DFT results

elementary step NH3* + F* → NH2* + HF* on Ir(211) / harmonic transition-state theory on RPBE//rev-vdW-DF2 / log10 of the backward rate constant in s⁻¹ (300 °C, per site at unit coverages) 7.7
NH3* + Cl* -> NH2* + HCl* step on the Al-terminated θ-CuAl2(001) slab / harmonic transition-state theory on RPBE//rev-vdW-DF2 / log10 of the backward rate constant in s⁻¹ (300 °C, per site at unit coverages) 7.2
NH2(ads) → NH(ads) + H(ads) on Si-terminated PtSi(011) (axes b < a < c) / harmonic transition-state theory on r²SCAN+rVV10//rev-vdW-DF2 (remark: the same calculation in rev-vdW-DF2 missed its lab check on barriers; the surface itself rearranges) / log10 of the backward rate constant in s⁻¹ (300 °C, per site at unit coverages) 2.8
the reaction MoO(NH)Cl3* + H* → MoO(NH)Cl2* + HCl* on Mo/N-terminated β-Mo2N(001) / harmonic transition-state theory on r²SCAN+rVV10//rev-vdW-DF2 (remark: the same calculation in rev-vdW-DF2 missed its lab check on barriers; a lower minimum than the products' lies just after the saddle; a much lower path may exist; only an estimate, as no saddle converged) / log10 of the backward rate constant in s⁻¹ (300 °C, per site at unit coverages) 6.1
elementary step MoCl5* + SiCl3* → MoCl4* + SiCl4* on Si-terminated Mo3Si(110) / harmonic transition-state theory on r²SCAN+rVV10//rev-vdW-DF2 (remark: the same calculation in rev-vdW-DF2 missed its lab check on barriers; a lower minimum than the products' lies just after the saddle) / log10 of the backward rate constant in s⁻¹ (300 °C, per site at unit coverages) 12.1
*Nb(CO)4 → *Nb(CO)3 + *CO on the Si-terminated (10-12) facet of NbSi2 / harmonic transition-state theory on optB88-vdW//rev-vdW-DF2 (remark: the same calculation in rev-vdW-DF2 missed its lab check on barriers) / log10 of the backward rate constant in s⁻¹ (300 °C, per site at unit coverages) 4.0
the reaction SiI3N(CH3)2* → SiI2N(CH3)2* + I* on Si-terminated hexagonal MoSi2(10-11) / harmonic transition-state theory on RPBE//rev-vdW-DF2 (remark: the surface itself rearranges) / log10 of the backward rate constant in s⁻¹ (300 °C, per site at unit coverages) 3.0 / log10 of the reaction probability per collision from the gas (300 °C) -13.4
SiHBr3* → SiHBr2* + Br* on Mo(110) / harmonic transition-state theory on RPBE//rev-vdW-DF2 (remark: it probably has a faster way to split) / log10 of the backward rate constant in s⁻¹ (300 °C, per site at unit coverages) -9.9 / log10 of the reaction probability per collision from the gas (300 °C) -7.2
formation of CH3CH(CH3)CH3* and TiBr3* from Ti(CH3CH(CH2)CH3)Br3* and H* on the Al termination of Al3Ti(110) / harmonic transition-state theory on RPBE//rev-vdW-DF2 (remark: the program warned about an electronic state) / log10 of the backward rate constant in s⁻¹ (300 °C, per site at unit coverages) -0.9
surface decomposition of Ta(C2H5)I4* to Ta(C2H4)I4* + H* on the Al termination of Al3Ta(110) / harmonic transition-state theory on optB88-vdW//rev-vdW-DF2 (remark: the same calculation in rev-vdW-DF2 missed its lab check on barriers; a lower minimum than the products' lies just after the saddle) / log10 of the backward rate constant in s⁻¹ (300 °C, per site at unit coverages) 5.0
CH2CHC_ads → CH2_ads + CHC_ads on the Co/Si-terminated (100) face of CoSi (areal density of preadsorbed Si = 15.4 nm⁻²), periodic surface cell of 1.17 square nanometres / harmonic transition-state theory on rev-vdW-DF2 (remark: this method missed its lab check on clean surfaces' barriers; the surface itself rearranges; the barrier may be too high, as the path starts above the reactants' lowest state) / log10 of the backward rate constant in s⁻¹ (300 °C, per site at unit coverages) -10.3
SiHI2* → SiI2* + H* on Cu(111) / harmonic transition-state theory on r²SCAN+rVV10//rev-vdW-DF2 (remark: the same calculation in rev-vdW-DF2 missed its lab check on barriers; only an estimate, as no saddle converged; a reactant or product has no intact minimum) / log10 of the backward rate constant in s⁻¹ (300 °C, per site at unit coverages) 13.1
reaction Co(tmeda)(C2H5)Cl* → Co(tmeda)Cl* + C2H5* on Al/Co-terminated CoAl(110), tmeda: tetramethylethylenediamine / harmonic transition-state theory on rev-vdW-DF2 (remark: this method missed its lab check on barriers; a lower path, on which other bonds change too, may exist; no saddle, as the path falls straight to the products) / log10 of the backward rate constant in s⁻¹ (300 °C, per site at unit coverages) 0.4
reaction SiH4* + Cl* → SiH3* + HCl* on Ni/Si-terminated NiSi(010) (axes b < a < c) / harmonic transition-state theory on optB88-vdW//rev-vdW-DF2 (remark: the same calculation in rev-vdW-DF2 missed its lab check on barriers; a pose with a barely broken bond is lower) / log10 of the backward rate constant in s⁻¹ (300 °C, per site at unit coverages) 10.2
surface reaction SiHBr3(ads) → SiBr3(ads) + H(ads) on C49-TiSi2(021) with Si termination (lattice parameters a < c < b) / harmonic transition-state theory on RPBE//rev-vdW-DF2 / log10 of the backward rate constant in s⁻¹ (300 °C, per site at unit coverages) 4.3 / log10 of the reaction probability per collision from the gas (300 °C) -10.1
reaction Ru(EtCp)(dmpd)* → Ru(dmpd)* + (EtCp)* on Ru(0001), dmpd: 2,4-dimethylpentadienyl / harmonic transition-state theory on rev-vdW-DF2 (remark: this method missed its lab check on barriers; a lower path, on which other bonds change too, may exist; DFT didn't follow the whole path; the saddle is mainly another motion than the bond's breaking) / log10 of the backward rate constant in s⁻¹ (300 °C, per site at unit coverages) -17.1 / log10 of the reaction probability per collision from the gas (300 °C) -0.1